Calculated properties

Calculations on γ′-Fe3NiN with DFT-r2SCAN yield a net magnetic moment μ of 1.77 Bohr magnetons per atom. Measurements on it find a saturation moment per atom of 1.44 μB. With DFT-r2SCAN, we obtain for orthorhombic Sr2HfZn (Pmma) a net magnetic moment μ of 0.00 Bohr magnetons per atom. Calculations on trigonal ZrTi3Mn6Cu2 (P3m1) with DFT-r2SCAN yield a net magnetic moment μ of 1.20 Bohr magnetons per atom. With r²SCAN+rVV10, we obtain for CaAlC2 (P21/m) a net magnetic moment μ of 0.00 Bohr magnetons per atom. With DFT-r2SCAN, we obtain for triclinic Al7C (P-1) a net magnetic moment μ of 0.00 Bohr magnetons per atom. Calculations on Hf2Te5 (Pmma) with r²SCAN+rVV10 yield a net magnetic moment μ of 0.00 Bohr magnetons per atom. Calculations on AlB2-type CrB2 with DFT-r2SCAN yield a net magnetic moment μ of 0.00 Bohr magnetons per atom. With DFT-r2SCAN, we obtain for tetragonal VCr3Ru4Pt3Be3 (P4mm) a net magnetic moment μ of 0.00 Bohr magnetons per atom. With r²SCAN+rVV10, we obtain for orthorhombic BaBiS2F (Pmn2_1) a net magnetic moment μ of 0.00 Bohr magnetons per atom. With r²SCAN+rVV10, we obtain for herzenbergite (SnS) a net magnetic moment μ of 0.00 Bohr magnetons per atom. Calculations on orthorhombic GaMo3N5 (Pna2_1) with DFT-r2SCAN yield a net magnetic moment μ of 0.00 Bohr magnetons per atom. With r²SCAN+rVV10, we obtain for trigonal TaVSbTe6 (P-3) (remark: the magnetic order is undecided) a net magnetic moment μ of 0.00 Bohr magnetons per atom. Calculations on monoclinic RuIr2O7 (Cc) with r²SCAN+rVV10 yield a net magnetic moment μ of 0.00 Bohr magnetons per atom. With DFT-r2SCAN, we obtain for orthorhombic Hf3WN6 (Pna2_1) a net magnetic moment μ of 0.00 Bohr magnetons per atom. With DFT-r2SCAN, we obtain for CaTiNb2N5 (Cmcm) a net magnetic moment μ of 0.00 Bohr magnetons per atom. Calculations on alpha-PbO2 with DFT-r2SCAN yield a net magnetic moment μ of 0.00 Bohr magnetons per atom. With DFT-r2SCAN, we obtain for rhombohedral GeTaN3 (R-3m) a net magnetic moment μ of 0.00 Bohr magnetons per atom. With r²SCAN+rVV10, we obtain for LiO3 (Cmcm) a net magnetic moment μ of 0.00 Bohr magnetons per atom. With r²SCAN+rVV10, we obtain for monoclinic BAsO3Se (C2/m) a net magnetic moment μ of 0.00 Bohr magnetons per atom. Calculations on rhombohedral ordered Sc0.5Ga0.5N (R-3m) with DFT-r2SCAN yield a net magnetic moment μ of 0.00 Bohr magnetons per atom. Calculations on cubic CsCrN2 (Fd-3m) with DFT-r2SCAN yield a net magnetic moment μ of 0.25 Bohr magnetons per atom. Calculations on Sc2TiAl (Cmcm) with DFT-r2SCAN (remark: the magnetic order is undecided) yield a net magnetic moment μ of 0.62 Bohr magnetons per atom. Calculations on YNi2Au3 (Pca21) with DFT-r2SCAN yield a net magnetic moment μ of 0.00 Bohr magnetons per atom. Calculations on ZnNi3S4 (R3m) with r²SCAN+rVV10 (remark: the magnetic order is undecided) yield a net magnetic moment μ of 0.00 Bohr magnetons per atom.